DFT results

According to PET-OMat-S+D3(BJ) (machine-learned potential), trigonal Se$_6$SnZr$_2$ (P$\bar{3}$1m) has a formation energy of -1.0 eV/atom.
At the r²SCAN level, monoclinic Cd$_2$O$_8$Zr$_3$ (C2/m) (+0.5% biaxial strain in the (010) plane) shows a volume of 14 Å³/atom.
According to EAM (force field), tetragonal Mg$_3$Pt$_{12}$W (P4/mmm) has a shear modulus (Hill average) of 42.78 GPa, a Young's modulus (Hill average) of 119.8 GPa, an elastic constant C11 of 235.6 GPa, an elastic constant C12 of 182.7 GPa, an elastic constant C13 of 182.5 GPa and an elastic constant C33 of 235.9 GPa.
At the SevenNet-l3i5 (machine-learned potential) level, trigonal Mg$_3$Se$_5$TeZn$_3$ (P3m1) shows an elastic constant C44 of 15.47 GPa, a Poisson's ratio (Hill average) of 0.332, a longitudinal speed of sound in a polycrystal of 4.130 km/s, a transverse speed of sound in a polycrystal of 2.072 km/s and an elastic Debye temperature of 232.2 K.
According to r²SCAN, Ba2SrMgS4 (P2/m) has an electron effective mass of 0.46 m_e.
At the PET-MAD-S 1.6 (machine-learned potential) level, hexagonal CsPo (P6$_3$/mmc) shows a bulk modulus of 13 GPa.
According to MACE-MPA-0 (machine-learned potential), tetragonal O$_4$SbSn (I$\bar{4}$m2) has a shear modulus (Hill average) of 29.39 GPa, a Young's modulus (Hill average) of 81.84 GPa, an elastic constant C11 of 224.5 GPa, an elastic constant C12 of 62.49 GPa, an elastic constant C13 of 101.4 GPa and an elastic constant C33 of 161.2 GPa.
At the PBEsol+SOC level, weberite-type Gd$_3$NbO$_7$ (C222$_1$) (+3% shear strain between [010] and [100]) shows a largest spin moment on one atom of 6.737 μB and a largest orbital moment on one atom, in size of 0.017 μB.
According to rMGGAC, orthorhombic Ge$_2$N$_2$O (Cmc2$_1$) (+3.38% shear strain between [100] and [010]) has a theoretical smallest direct gap of 4.017 eV.
According to r²SCAN, monoclinic MgO$_8$P$_2$Ti (C2/m) has a formation energy of -2.8 eV/atom.
At the LDA level, cubic CoMn (Pm$\bar{3}$m) shows a volume of 11 Å³/atom.
According to BEEF-vdW, Ag12Sn2BiSb (I4/mmm) has a theoretical band gap of 0.0 eV.